{"formula": "CsCl-type ScRu", "case": "(001)-plane biaxial strain: +1.5%, cell clamped out of plane", "xc": "PBE", "average nearest-neighbour interatomic distance [Å]": 2.811, "shortest Ru–neighbor distance in the first coordination shell [Å]": 2.811, "distance from ruthenium to the furthest atom in its first coordination sphere [Å]": 2.811}
{"formula": "SnBi2Te4", "sg": "I-4m2", "case": "lattice fixed to that of GeBi2Te4", "xc": "PBE", "average nearest-neighbour interatomic distance [Å]": 3.090, "⟨d⟩ from the Sn site to its 6 NNs [Å]": 3.101}
{"formula": "PtNi3Al4", "sg": "Cmmm", "case": "applied [001]–[010] shear of +3%", "xc": "PBEsol", "average nearest-neighbour interatomic distance [Å]": 2.479, "shortest Al–neighbor distance in the first coordination shell [Å]": 2.460, "distance from aluminum to the furthest atom in its first coordination sphere [Å]": 3.103}
{"formula": "MnFe3Ni4", "sg": "P2/m", "case": "(001)-plane biaxial strain: +1.5%, cell clamped out of plane", "xc": "PBEsol", "average nearest-neighbour interatomic distance [Å]": 2.472, "shortest Mn–neighbor distance in the first coordination shell [Å]": 2.496, "distance from manganese to the furthest atom in its first coordination sphere [Å]": 2.522}
{"formula": "PbSe", "sg": "Fm-3m", "case": "on the lattice of BaSe", "xc": "PBEsol", "average nearest-neighbour interatomic distance [Å]": 3.275, "⟨d⟩ from the Pb site to its 6 NNs [Å]": 3.275}
{"formula": "Pt2Ni2Ga3Al3", "sg": "Pm", "case": "+3% biaxial strain in the (001) plane, other dimensions held", "xc": "PBE", "average nearest-neighbour interatomic distance [Å]": 2.527, "shortest Ni–neighbor distance in the first coordination shell [Å]": 2.467, "distance from nickel to the furthest atom in its first coordination sphere [Å]": 2.962}
{"formula": "Cu2AlSb", "sg": "Pmn21", "case": "on the lattice of Ni2AlSb", "xc": "PBE", "average nearest-neighbour interatomic distance [Å]": 2.510, "mean first-shell distance ⟨R⟩ for the Cu site [Å]": 2.656}
{"formula": "Zr2PtNiSi4", "sg": "Pm", "case": "(001)-plane biaxial strain: +2%, cell clamped out of plane", "xc": "PBE", "average nearest-neighbour interatomic distance [Å]": 2.553, "shortest Ni–neighbor distance in the first coordination shell [Å]": 2.428, "distance from nickel to the furthest atom in its first coordination sphere [Å]": 2.885}
{"formula": "ZrAlB4", "sg": "Pmmm", "case": "(001)-plane biaxial strain: +2%, cell clamped out of plane", "xc": "PBE", "average nearest-neighbour interatomic distance [Å]": 2.009, "shortest Zr–neighbor distance in the first coordination shell [Å]": 2.505, "distance from zirconium to the furthest atom in its first coordination sphere [Å]": 2.532}
{"formula": "WSiC2", "sg": "Pm", "case": "+1.5% [010] uniaxial strain, lateral dimensions fixed", "xc": "PBE", "average nearest-neighbour interatomic distance [Å]": 1.924, "shortest Si–neighbor distance in the first coordination shell [Å]": 1.849, "distance from silicon to the furthest atom in its first coordination sphere [Å]": 1.996}
{"formula": "Ga3B3N4As2", "sg": "P3m1", "case": "lattice fixed to that of Ga3B3N4P2", "xc": "rev-vdW-DF2", "average nearest-neighbour interatomic distance [Å]": 1.915, "mean first-shell distance ⟨R⟩ for the As site [Å]": 2.723}
{"formula": "Sn2Si3Ge5", "sg": "I-4m2", "case": "-2.4% [110] uniaxial strain, lateral dimensions fixed", "xc": "PBEsol", "average nearest-neighbour interatomic distance [Å]": 2.442, "shortest Sn–neighbor distance in the first coordination shell [Å]": 2.578, "distance from tin to the furthest atom in its first coordination sphere [Å]": 2.578}
{"formula": "AgCuF4", "sg": "P21/c", "case": "applied [001]–[010] shear of +2.4%", "xc": "PBE+D3(BJ)", "average nearest-neighbour interatomic distance [Å]": 1.916, "shortest F–neighbor distance in the first coordination shell [Å]": 1.860}
{"formula": "dolomite-type MgB2SnO6", "case": "lattice fixed to that of MgB2TiO6", "xc": "PBEsol", "average nearest-neighbour interatomic distance [Å]": 1.507, "⟨d⟩ from the Sn site to its 6 NNs [Å]": 2.049}
{"formula": "BaMg2P2", "sg": "P-3m1", "case": "lattice fixed to that of BaCd2P2", "xc": "PBEsol", "average nearest-neighbour interatomic distance [Å]": 2.748, "⟨d⟩ from the Mg site to its 4 NNs [Å]": 2.635}
{"formula": "Ga2NAs", "sg": "P3m1", "case": "+1% biaxial strain in the (10-10) plane, other dimensions held", "xc": "PBE", "average nearest-neighbour interatomic distance [Å]": 2.126, "shortest Ga–neighbor distance in the first coordination shell [Å]": 1.981, "distance from gallium to the furthest atom in its first coordination sphere [Å]": 2.180}
{"formula": "VSn2S6", "case": "2D form, +2% equibiaxial in-plane strain", "xc": "PBEsol", "remark": "doubtful", "average nearest-neighbour interatomic distance [Å]": 2.446, "vertical distance between the top and bottom atoms [Å]": 2.986, "shortest S–neighbor distance in the first coordination shell [Å]": 2.336, "distance from sulfur to the furthest atom in its first coordination sphere [Å]": 2.638}
{"formula": "BAsO4", "sg": "I-4", "case": "lattice fixed to that of BPO4", "xc": "PBEsol", "average nearest-neighbour interatomic distance [Å]": 1.506, "⟨d⟩ from the As site to its 4 NNs [Å]": 1.706}
{"formula": "Mg", "sg": "Fm-3m", "xc": "PBEsol", "remark": "doubtful", "average nearest-neighbour interatomic distance [Å]": 3.172, "⟨d⟩ from the Mg site to its 12 NNs [Å]": 3.172}
{"formula": "Ni6GaSi", "sg": "P4/mmm", "case": "+2% [110] uniaxial strain, lateral dimensions fixed", "xc": "LDA", "average nearest-neighbour interatomic distance [Å]": 2.429, "shortest Ga–neighbor distance in the first coordination shell [Å]": 2.449, "distance from gallium to the furthest atom in its first coordination sphere [Å]": 2.499}
{"formula": "SnPtS4", "sg": "P-3m1", "case": "lattice fixed to that of SnPtSe4", "xc": "PBE+D3(BJ)", "average nearest-neighbour interatomic distance [Å]": 2.544, "⟨d⟩ from the S site to its 3 NNs [Å]": 2.544}
{"formula": "WMoS3Te", "sg": "P3m1", "case": "+3% biaxial strain in the (0001) plane, other dimensions held", "xc": "PBE+D3(BJ)", "average nearest-neighbour interatomic distance [Å]": 2.483, "shortest S–neighbor distance in the first coordination shell [Å]": 2.426, "distance from sulfur to the furthest atom in its first coordination sphere [Å]": 2.445}
{"formula": "ZrSnTe4", "case": "2D form, -2% equibiaxial in-plane strain", "xc": "PBE", "average nearest-neighbour interatomic distance [Å]": 2.909, "vertical distance between the top and bottom atoms [Å]": 3.641, "shortest Zr–neighbor distance in the first coordination shell [Å]": 2.896, "distance from zirconium to the furthest atom in its first coordination sphere [Å]": 2.906}
{"formula": "TiSiC2", "sg": "P63mc", "case": "on the lattice of ZrSiC2", "xc": "PBE", "average nearest-neighbour interatomic distance [Å]": 2.006, "⟨d⟩ from the Ti site to its 4 NNs [Å]": 2.107}